DFT results

| crystal | system | theory | remark | result |
|---|---|---|---|---|
| amorphous SiO2 with 4.1 OH per nm² | benzaldehyde adsorbed, 1.45 nm² cell, gas at 10 Pa | transition-state theory on ωB97M-V//r²SCAN+rVV10 | not checked against measurements; one patch of a glass that a learned potential made; the slab has a lower form | log10 of the equilibrium fractional coverage by the intact molecule, ignoring reactions (250 °C) -2.6 |
| bare W(110) | Mo(C6H6)2 adsorbed on a full inhibitor layer of aniline (bound by aniline → C6H6N* + ½ H2; 2.0 per nm²), less one molecule per cell,, 1.48 nm² cell, gas at 10 Pa | transition-state theory on rev-vdW-DF2//r²SCAN+rVV10 | not checked against measurements; a structure isn't fully relaxed; with estimated vibrations | log10 of the equilibrium fractional coverage by the intact molecule, ignoring reactions (250 °C) 0.0 |
| clean (110) surface of molybdenum | MoCl5 adsorbed on a full inhibitor layer of (dimethylamino)trimethylsilane (bound by SiMe3(NMe2) → SiC5H14N* + ½ H2; 2.0 per nm²), less one molecule per cell,, cell footprint 1.54 nm², gas pressure set to 10 Pa | transition-state theory on r²SCAN+rVV10 | not checked against measurements; with estimated vibrations | log10 of the equilibrium fractional coverage by the intact molecule, ignoring reactions (400 °C) 0.0 |
| a-Al2O3 (7.2 OH/nm²) | Mo(CO)6 adsorbed on a full inhibitor layer of ethanethiol (bound by EtSH + OH* → C2H5S* + H2O; 4.5 per nm²), less one molecule per cell,, cell footprint 1.11 nm², gas pressure set to 10 Pa | transition-state theory on rev-vdW-DF2//r²SCAN+rVV10 | not checked against measurements; one patch of a glass that a learned potential made; the slab has a lower form; with estimated vibrations | log10 of the equilibrium fractional coverage by the intact molecule, ignoring reactions (250 °C) -7.9 |
| a-HfO2 (6.7 OH/nm²) | HfCl4 adsorbed on a full inhibitor layer of iodoethane (bound by EtI → C2H5* + I*; 1.7 per nm²), less one molecule per cell,, cell footprint 1.19 nm², gas pressure set to 10 Pa | transition-state theory on HSE06-D3(BJ)//r²SCAN+rVV10 | not checked against measurements; one patch of a glass that a learned potential made; with estimated vibrations | log10 of the equilibrium fractional coverage by the intact molecule, ignoring reactions (250 °C) 0.0 |
| Co native oxide surface model: wurtzite CoO(0001), 5.7 OH/nm², all bridging | MoF6 adsorbed, cell footprint 1.40 nm², gas pressure set to 10 Pa | transition-state theory on r²SCAN+rVV10 | not checked against measurements; includes a rearrangement of the surface | log10 of the equilibrium fractional coverage by the intact molecule, ignoring reactions (250 °C) 0.0 |
| bare Cu(111) | phenol adsorbed, 0.88 nm² cell, gas at 10 Pa | transition-state theory on optB88-vdW//r²SCAN+rVV10 | not checked against measurements | log10 of the equilibrium fractional coverage by the intact molecule, ignoring reactions (250 °C) -5.6 |
| clean (0001) surface of ruthenium | RuO4 adsorbed on a full inhibitor layer of trichloro(propyl)silane (bound by Si(nPr)Cl3 → SiC3H7Cl* + 2 Cl*; 1.3 per nm²), less one molecule per cell,, cell footprint 1.57 nm², gas pressure set to 10 Pa | transition-state theory on rev-vdW-DF2//r²SCAN+rVV10 | not checked against measurements; with estimated vibrations | log10 of the equilibrium fractional coverage by the intact molecule, ignoring reactions (250 °C) 0.0 |
| clean (100)-oriented TiN surface | butylphosphonic acid adsorbed, cell footprint 1.16 nm², gas pressure set to 10 Pa | transition-state theory on r²SCAN+rVV10 | not checked against measurements; the adsorbed molecule has all but reacted | log10 of the equilibrium fractional coverage by the intact molecule, ignoring reactions (250 °C) -0.5 |
| hydroxylated monoclinic ZrO2(-111), with 4.5 bridging OH per nm² | bis(cyclopentadienyl)dihydridomolybdenum adsorbed, 1.33 nm² cell, gas at 10 Pa | transition-state theory on r²SCAN+rVV10 | not checked against measurements; includes a rearrangement of the surface | log10 of the equilibrium fractional coverage by the intact molecule, ignoring reactions (250 °C) -4.4 |
| H-terminated 4H-SiC(0001) (one H per surface Si atom) | bis(cyclopentadienyl)ruthenium adsorbed, cell footprint 0.98 nm², gas pressure set to 10 Pa | transition-state theory on r²SCAN+rVV10 | not checked against measurements; on the hexagonally stacked one of this polytype's two terraces | log10 of the equilibrium fractional coverage by the intact molecule, ignoring reactions (250 °C) -9.1 |
| β-Si3N4(0001) surface terminated with 6.0 OH nm⁻² and 6.0 NH nm⁻² | tetrakis(dimethylamido)molybdenum adsorbed, cell footprint 1.50 nm², gas pressure set to 10 Pa | transition-state theory on r²SCAN+rVV10 | not checked against measurements; the slab has a lower form | log10 of the equilibrium fractional coverage by the intact molecule, ignoring reactions (250 °C) -5.7 |